Computed values

According to DFT-LDA, LuHI2 in #194 has an average electron effective mass of 0.58 mₑ.

At the r2SCAN+D3(BJ) level, C6H4ClNO in #4 (+2% biaxial strain in the (100) plane) (remark: doubtful) shows an average electron effective mass of 4.32 mₑ.